Computed values

* TaN (space group P-6m2), diffusion of interstitial B, at rest B takes a site of N and pushes that atom out, at the highest saddle for diffusion in three dimensions, B next to 1 N and 2 Ta: r2SCAN meta-GGA lower vibrational energy ħω of B perpendicular to the migration path (host atoms fixed) 89 meV, vibrational quantum of B for the higher of two modes orthogonal to the reaction coordinate (rigid host) 150 meV
* hydrogenated amorphous silicon carbonitride (a-SiCN:H, 39 at.% H, Si36N22C28H54 cell), one CH4 molecule, at one cell's lowest site, centred 2.88 Å from the nearest atom of the undisturbed glass, closest contact H to H 2.37 Å: r2SCAN on r2SCAN+rVV10 geometries (remark: not checked against measurements; the glass is a bond-switching model) incorporation energy relative to the isolated gas species (negative if bound) -0.11 eV